When holes in Ag2CdGeTe2Se2 (space group Fmm2) is calculated with r2SCAN with spin–orbit coupling (remark: The undoped crystal's own electrons and holes change the coefficient by 10 μV/K or more up to 10¹⁹ per cm³ at 300 K, up to 10²⁰ at 600 K and up to 10²⁰ at 900 K, and the second set's often at heavier doping and lower temperature too. Those values, of which some even have their sign reversed, hang on the gap, and on giving electrons and holes the same relaxation time. r2SCAN usually makes a gap too narrow. HSE06 gives these bands a gap of 0.41 eV), the Seebeck coefficient α for a doping density of 1e+18/cm³ at 300 K is 30 uV/K, the Seebeck coefficient α for a doping density of 1e+19/cm³ at 300 K is 218 uV/K, the Seebeck coefficient α for a doping density of 1e+20/cm³ at 300 K is 147 uV/K and the Seebeck coefficient α for a doping density of 1e+21/cm³ at 300 K is 53 uV/K.
We ran r2SCAN on Ba3Te2O9 (space group P63/mmc) and found that its phonon contribution to the Helmholtz free energy (T = 50 K) is 59 meV/atom, its phonon contribution to the Helmholtz free energy (T = 100 K) is 57 meV/atom, its phonon contribution to the Helmholtz free energy (T = 200 K) is 44 meV/atom, its phonon contribution to the Helmholtz free energy (T = 298 K) is 22 meV/atom, its phonon contribution to the Helmholtz free energy (T = 600 K) is -79 meV/atom and its phonon contribution to the Helmholtz free energy (T = 1000 K) is -270 meV/atom.
When intermetallic VWMo6 (space group P4/mmm) is calculated with r2SCAN, the ħω_max is 36 meV.
We ran r2SCAN on the iron vanadium selenide Fe3VSe4 (space group P-4) (T/K = 300) and found that its κph ∥ a is 5.7 W m-1 K-1, its b-direction phonon thermal conductivity kph is 5.7 W m-1 K-1 and its κL,c is 6.0 W m-1 K-1.
We ran HSE06 on the yttrium zirconium oxide Y2ZrO5 (space group Pnma) and found that its electronic part of the relative permittivity (εel) is 4.38, its refractive index is 2.09, its n_max − n_min is 0.056, its sub-bandgap reflectance is 0.125 and its αe is 11.9 Å³ per formula unit.
When TbP (space group Fm-3m) is calculated with r2SCAN with spin–orbit coupling (remark: The undoped crystal's own electrons and holes change the coefficient by 10 μV/K or more up to 10²⁰ per cm³ at 300 K, up to 10²¹ at 600 K and up to 10²¹ at 900 K, and the second set's often at heavier doping and lower temperature too. Those values, of which some even have their sign reversed, hang on the overlap, and on giving electrons and holes the same relaxation time. r2SCAN can close a real gap. In the DFT code and without spin-orbit coupling, HSE06 gives these bands no gap), the Seebeck coefficient at zero doping and T = 300 K is -4 uV/K, the Seebeck coefficient at zero doping and T = 600 K is -8 uV/K and the Seebeck coefficient at zero doping and T = 900 K is -12 uV/K.
When holes in tristrontium silicate (Sr3SiO5) (space group I4/mcm) is calculated with HSE06 with spin–orbit coupling, the Seebeck coefficient α for a doping density of 1e+18/cm³ at 900 K is 856 uV/K, the Seebeck coefficient α for a doping density of 1e+19/cm³ at 900 K is 658 uV/K, the Seebeck coefficient α for a doping density of 1e+20/cm³ at 900 K is 459 uV/K and the Seebeck coefficient α for a doping density of 1e+21/cm³ at 900 K is 260 uV/K.
When Ba3ZnON2 (space group P4/mmm) is calculated with r2SCAN, the maximum phonon frequency is 726 cm-1, the frequency of the uppermost LO branch as q → 0 is 719 cm-1, the average phonon wavenumber is 195 cm-1, the equivalent Debye temperature for the first phonon frequency moment is 375 K, the width of the largest phonon bandgap is 203 cm-1 and the ZPE is 36.4 meV/atom.